AbbA BccB-stacked GaSe-type Ga2SSe bilayer, upper layer Se-Ga-Ga-S and lower layer S-Ga-Ga-Se from the bottom, stacking listed bottom to top, anions in uppercase
functional: optB86b-vdW
remark: not checked against measurements
valence band maximum with respect to the top-surface vacuum level: -6.007 eV
E_CBM − E_vac (top side): -4.302 eV

6-layer MoS2 in the AbA–BcB–CaC–AbA–CaC–AbA stacking order (bottom to top), stacking listed bottom to top, anions in uppercase
functional: HSE06 on r2SCAN+rVV10 geometries
remark: not checked against measurements
vacuum-aligned VBM at Γ (upper-side vacuum): -5.776 eV
fraction of the VBM state localized on layer 1 from the bottom: 1 %
fraction of the VBM state localized on layer 2 from the bottom: 7 %
fraction of the VBM state localized on layer 3 from the bottom: 25 %
fraction of the VBM state localized on layer 4 from the bottom: 39 %
fraction of the VBM state localized on layer 5 from the bottom: 23 %

a bilayer of HfSSe (S-Hf-Se from the bottom) in AbC AbC stacking, sites lettered from the bottom, anions in capitals
functional: rev-vdW-DF2
remark: not checked against measurements
valence band maximum with respect to the top-surface vacuum level: -5.894 eV
E_CBM − E_vac (top side): -5.255 eV

1L-HfOBr2 in the NbOI2-type phase, structure relaxed starting from a polar configuration
functional: r²SCAN
remark: not checked against measurements; it has no polar well
valence band maximum with respect to the top-surface vacuum level: -7.075 eV
E_CBM − E_vac (top side): -4.348 eV

bilayer of GaSe-type GaInS2 (S-In-Ga-S from the bottom) on ZrS2 in AbC AccA stacking, stacking listed bottom to top, anions in uppercase, layers strained to a common in-plane lattice constant
functional: rev-vdW-DF2
remark: not checked against measurements
valence band maximum with respect to the top-surface vacuum level: -6.217 eV
E_CBM − E_vac (top side): -5.087 eV

a parallel bilayer of CdI2-type ZnCl2 on HfS2 in AbC BcA stacking, sites lettered from the bottom, anions in capitals, strained to a common lattice
functional: r2SCAN+rVV10
remark: not checked against measurements
vacuum-aligned VBM at Γ (upper-side vacuum): -6.588 eV
fraction of the VBM state localized on layer 1 from the bottom: 100 %
fraction of the VBM state localized on layer 2 from the bottom: 0.00 %
E_CBM(M) − E_vac (top side): -5.118 eV
CBM weight on layer 1 from the bottom: 100 %
CBM weight on layer 2 from the bottom: 0.00 %

an α-In2Se3-type monolayer of AlInTe3 (Te-Al-Te-In-Te from the bottom), relaxed from a polar start, fourfold metal below and sixfold above
functional: LDA
remark: not checked against measurements; another form is lower than the polar one
valence band maximum with respect to the top-surface vacuum level: -5.481 eV
E_CBM − E_vac (top side): -4.955 eV

α-In2Se3-type monolayer Al2SSe2 (S-Al-Se-Al-Se, bottom to top), relaxed from a polar start, tetrahedral metal below and octahedral metal above
functional: PBEsol with spin-orbit coupling
remark: not checked against measurements; another form is lower than the polar one
vacuum-aligned VBM at Γ (upper-side vacuum): -6.180 eV
E_CBM(M) − E_vac (top side): -5.150 eV